DFT results

## Zr_W point defect in suspended monolayer 2H-WS2
dielectric-dependent range-separated hybrid r2SCAN results
q at EF = E_VBM + Eg/2: -1 e
maximum stable defect charge q_max: 1 e
lowest accessible stable charge state q: -2 e